matlockite-type calcium hydride bromide, isolated sheet, 2-layer; HSE06@PBE; calculated band gap: 5.53 eV